{"formula": "reaction Al(N(CH3)2)3Cl* → Al(N(CH3)2)2Cl* + N(CH3)2* on Al/Cu-terminated θ-CuAl2(101)", "xc": "harmonic transition-state theory on optB88-vdW//rev-vdW-DF2", "remark": "the same calculation in rev-vdW-DF2 missed its lab check on barriers; the surface itself rearranges; the barrier may be too low, as DFT didn't follow the whole path", "log10(k1/s⁻¹), forward step, T = 200 °C": 11.7, "log10(k1/s⁻¹), forward step, T = 300 °C": 11.9, "log10(k1/s⁻¹), forward step, T = 400 °C": 12.1, "log10 of the site-normalized backward rate constant in s⁻¹ at unit coverages, 300 °C": 6.5}
{"formula": "MgZnO2", "sg": "Pmc21", "case": "interstitial Ar, an ordered alloy", "xc": "hybrid DFT (HSE06)", "remark": "the carriers may be the host's own; a lower state may be missing; the guest may have taken a host atom's site; the host's gap may be too narrow; this method missed its lab check", "(0/2+) level relative to the valence band maximum [eV]": 1.36, "(0/2+) level's depth below the conduction band minimum [eV]": 2.51}
{"formula": "alpha-Al₂O₃", "sg": "R3̄c", "case": "Ir_Al, charge -3, spin 1/2, about C1 symmetry, nucleus: O with 3 Al at 1.80 to 1.87 Å and 1 Ir at 2.25 Å, 2.25 Å from the atom with the most spin", "xc": "hybrid DFT (HSE06)", "remark": "this charge is never the stable one", "¹⁷O principal hyperfine coupling constant (smallest in magnitude) [MHz]": -65.2, "¹⁷O A-tensor eigenvalue of intermediate magnitude [MHz]": -65.3, "largest-magnitude principal value of the ¹⁷O hyperfine tensor [MHz]": -111, "core correction A1c to the ¹⁷O Fermi-contact hyperfine coupling [MHz]": 11.2}
{"formula": "amorphous Ga-Zn oxide (Ga:Zn = 1:5)", "case": "O atom (bonded to 1 Ga and 2 Zn; 3.36 Å from the defect) at interstitial H (charge -1; as H on metal; nearest metals Zn at 1.7 Å, Zn at 1.8 Å, Zn at 2.9 Å, Zn at 3.0 Å and Ga at 3.1 Å)", "xc": "LAK on r²SCAN geometries", "remark": "such values missed their lab check; a learned potential made the glass; usually not the lowest form at this charge", "¹⁷O C_Q [MHz]": 3.82}
{"formula": "the reaction Ir(cod)* → Ir(cyclo[CCH2CH2CHCHCH2CH2CH])* + H* on Ir(100)", "case": "cod: 1,5-cyclooctadiene", "xc": "optB88-vdW//rev-vdW-DF2", "remark": "the same calculation in rev-vdW-DF2 missed its lab check", "activation energy from the adsorbed reactant [eV]": 0.70}
{"formula": "surface reaction CH₃C(CH₃)NCHCH_ads → CH₃C(CH₃)N_ads + C₂H₂_ads on Ni₂Al₃(101̄1), Al termination", "xc": "rev-vdW-DF2", "remark": "this method missed its lab check", "activation energy from the adsorbed reactant [eV]": 0.93}
{"formula": "Ta", "sg": "P4₂/mnm", "case": "Liᵢ", "xc": "optB86b-vdW on r²SCAN geometries", "remark": "not checked against measurements", "heat of solution of Li from bulk lithium [eV]": 2.99}
{"formula": "α-quartz SiO2", "sg": "P3221", "case": "Mg on Si's site next to Mg on Si's site, in its lowest form at each charge", "xc": "hybrid DFT (HSE06)", "remark": "depends on the cell's size; not checked against measurements", "relaxation volume (charge state -1, electron reservoir at the VBM) [Å3]": 35.8, "trace of the relaxation volume tensor for q = -1, EF at the CBM [Å3]": 19.0}
{"formula": "β-Si₃N₄(0001) (NH₂: 6.0 nm⁻², NH: 6.0 nm⁻²)", "case": "band of the antisymmetric Si-N stretch of NH bonded to two Si (one mode per cell) at the reacting site after the step N-H* + SiCl4 → N-SiCl3* + HCl, slab model with a cell area of 1.5 nm²", "xc": "r²SCAN+rVV10", "remark": "such values missed their lab check in r2SCAN+rVV10; the product may have lower forms", "ν̃_harm [cm^-1]": 1046}
{"formula": "rhombohedral AlLaO₃", "sg": "R3̄c", "case": "V_La, N↑ − N↓ equivalent to 4 μB at q = +1 and 3 μB at q = 0", "xc": "hybrid DFT (HSE06)", "remark": "the spin is unsure; from an extrapolated curve; such values missed their lab check", "reorganization energy in charge state +1, from the optimized geometry of charge state 0 [eV]": 0.84, "Huang–Rhys factor for lattice relaxation after the charge-state change 0 → +1, evaluated in charge state +1": 26}
{"formula": "Al", "sg": "Fm3̄m", "case": "Be impurity", "xc": "optB86b-vdW on r²SCAN geometries", "remark": "the same calculation in r2SCAN missed its lab check on differences between solutes", "equilibrium activation enthalpy of vacancy-assisted diffusion, with its most stable site as the zero of energy [eV]": 0.99}
{"formula": "H transfer to the surface (SiH₃CH₃* → SiH₂CH₃* + H*) on the Si-terminated NbSi₂(101̄2) slab with a preadsorbed Br layer of 6.5 atoms nm⁻²", "case": "periodic surface cell of 1.53 square nanometres", "xc": "rev-vdW-DF2", "remark": "this method missed its lab check on clean surfaces' barriers; the surface itself rearranges; it binds differently on the clean surface", "ΔΔE_TS (covered − clean, each vs. gas phase) [eV]": 1.19}
{"formula": "CH3C(CH2)NC(CH2)NCH(CH2)CH2 adsorbed on Ni/Si-terminated NiSi(010) (axes b < a < c)", "xc": "rev-vdW-DF2", "Bader charge on the adsorbate (net) [e]": -2.37, "work function change upon adsorption at one adsorbate per 1.73 nm² [eV]": -0.92, "top harmonic vibrational frequency of the adsorbed species [cm^-1]": 3161}
{"formula": "gaseous Al(OEt)2", "case": "name: diethoxoaluminium", "xc": "G0W0@ωB97X-D3(BJ)//ωB97X-D3(BJ)", "remark": "not checked against measurements", "ionization energy of occupied level 7, counted from the highest, degenerate levels grouped [eV]": 14.4, "ionization energy of occupied level 8, counted from the highest, degenerate levels grouped [eV]": 14.6, "ionization energy of occupied level 9, counted from the highest, degenerate levels grouped [eV]": 15.8, "ionization energy of occupied level 10, counted from the highest, degenerate levels grouped [eV]": 16.2, "ionization energy of occupied level 11, counted from the highest, degenerate levels grouped [eV]": 16.6, "ionization energy of occupied level 12, counted from the highest, degenerate levels grouped [eV]": 16.7}
{"formula": "4H-CSi", "case": "(O_C–V_C) defect complex, C(h) and C(k) sites, total magnetization 1 μ_B (q = +1) and 0 μ_B (q = 0)", "xc": "DFT (r2SCAN)", "remark": "such barriers missed their lab check, and real ones can be far lower", "electron capture barrier from Marcus theory (initial charge state +1) [eV]": 0.34, "Marcus-theory energy barrier to hole capture, initial charge 0 [eV]": 0.37}
{"formula": "F-covered bixbyite Y₂O₃(111) with 3.1 F atoms per nm²", "case": "ligand transfer F* + TiCl4 → Cl* + TiFCl3, which hands Cl to a top Y atom (originally bonded to 3 O and 3 F), in-plane supercell area: 1.94 nm2", "xc": "r²SCAN+rVV10", "remark": "the reagent may bind far more strongly at the surface's O", "zero-point energy contribution to the adsorption energy prior to reaction [eV]": 0.01}
{"formula": "amorphous ZnSnO₃ with one added Rh atom", "case": "most stable site in each amorphous cell, cell-averaged", "xc": "PBEsol on r²SCAN geometries", "remark": "not checked against measurements; a learned potential made the glass; a charge between them is left out, as it didn't stay on the guest; inside a band", "(−/3+) level relative to the valence band maximum [eV]": 1.08}
{"formula": "monoclinic Ga₂O₃", "case": "(Cl_O–Zn_Ga) defect complex, charge +1, spin 1/2, on the Ga site with 4 O at a mean 1.84 Å and the O site with 3 Ga at a mean 1.91 Å, about C1 symmetry, nucleus: Cl with 1 Zn at 2.31 Å and 2 Ga at 2.35 to 2.37 Å, part of the defect, 3.18 Å from the atom with the most spin", "xc": "hybrid DFT (HSE06)", "remark": "the isotropic part lacks core polarization; in a test radical the isotropic part was over 25% off the all-electron value", "³⁵Cl A-tensor eigenvalue with the smallest absolute value [MHz]": -1.50, "³⁵Cl HFC tensor principal component (intermediate in magnitude) [MHz]": -1.52, "largest-magnitude principal component of A(³⁵Cl) [MHz]": 1.63}
{"formula": "monoclinic O₂Zr", "case": "(C_O–Sc_Zr) defect complex, charge 0, spin 1/2, on the O site with 3 Zr at a mean 2.09 Å, about C1 symmetry, nucleus: Zr with 6 O at 2.04 to 2.34 Å and 1 C at 2.41 Å, 2.41 Å from the atom with the most spin", "xc": "r²SCAN on HSE06 geometries", "remark": "this charge is never the stable one; the isotropic part is numerically unsure by about 3 MHz; the isotropic part lacks core polarization; in a test radical the isotropic part was over 25% off the all-electron value", "a_iso(⁹¹Zr) [MHz]": -17.7}
{"formula": "aqueous cleavage of the Si-O bond of Si(OSi(OH)3)2(OH)-OSi(OH)3 (a cluster model of SiO2) by water (helped by H3PO4)", "case": "explicit solvation by 3 further H2O, 1 mol dm⁻³ etchant, by an associative mechanism", "xc": "ωB97M-V/SMD//B3LYP-D4", "remark": "this method missed its lab check", "reactant complex (RC) electronic energy relative to infinitely separated reactants [kJ/mol]": -74.8, "electronic energy of the first saddle point (Si–O bond formation) measured from the separated reactants [kJ/mol]": -24.7, "electronic energy ΔE of the first intermediate (an adduct) with the separated reactants as zero [kJ/mol]": -26.5, "second-step (H transfer) transition-state electronic energy relative to the reactants at infinite separation [kJ/mol]": -14.3, "electronic energy of the second intermediate (adduct) relative to the isolated reactants [kJ/mol]": -17.0, "relative electronic energy of TS3 (Si-O scission, separated reactants set to zero) [kJ/mol]": -5.2}
{"formula": "cubic AsGa", "case": "platinum diffusing interstitially, path: the lowest for long-range travel, charge 0", "xc": "DFT (PBEsol)", "remark": "the same calculation in r2SCAN missed its lab check", "lowest principal value of the elastic dipole difference, saddle point minus orientation-averaged ground state (positive = expansive) [eV]": -2.9, "intermediate principal component of the activation elastic dipole, saddle point minus orientation-averaged ground state (positive if it expands the crystal) [eV]": -0.3, "max. principal value of the migration dipole tensor, transition state minus orientational average of the ground state (> 0 for expansion) [eV]": 0.7}
{"formula": "wurtzite GaN", "sg": "P63mc", "case": "Mn on Ga's site next to Sn on Ga's site, net spin 4 μB at charge +1 and 5 μB at charge 0", "xc": "HISS", "remark": "this method missed its lab check", "(0/+) level relative to the valence band maximum [eV]": 1.28, "(0/+) level's depth below the conduction band minimum [eV]": 2.77}
{"formula": "amorphous In-Ga oxide (In:Ga = 1:5)", "case": "O atom (bonded to 3 Ga; 1.59 Å from the defect) at interstitial H (charge +1; as a hydroxyl; nearest metals Ga at 2.3 Å, Ga at 2.5 Å, Ga at 2.6 Å, Ga at 3.0 Å and Ga at 3.2 Å)", "xc": "DFT (r2SCAN)", "remark": "such values missed their lab check; a learned potential made the glass", "¹⁷O C_Q [MHz]": 2.87, "EFG asymmetry parameter η": 0.22}
{"formula": "interstitial Ag atom in porous organosilicate glass (SiCOH) with two methyls per three Si atoms", "case": "q = +1, mean over supercells", "xc": "DD-PBE0 on r²SCAN geometries", "remark": "not checked against measurements; the glass is a bond-switching model; a lower path may be missing", "diffusion barrier for 10 Å of travel starting at the global-minimum site [eV]": 0.56}